Computed values

rhombohedral FeCo3S8 (space group R-3, #148); PBE; electronic density of states near the Fermi level (within about 0.4 eV): 0.527 states/eV per atom; spin polarisation in the vicinity of the Fermi level: 36.60 %; largest on-site spin moment: 0.660 μ_B
Ba3ZrNbSnO9 (space group Amm2); PBEsol (remark: doubtful); electronic density of states near the Fermi level (within about 0.4 eV): 0.215 states/eV per atom
Hf3TaSe7Te (space group P3m1), +3% uniaxial strain along [0001]; PBE; electronic density of states near the Fermi level (within about 0.4 eV): 0.276 states/eV per atom
Mo3ReS8 (space group Pm), +0.8% biaxial strain in the (001) plane; LDA; electronic density of states near the Fermi level (within about 0.4 eV): 0.252 states/eV per atom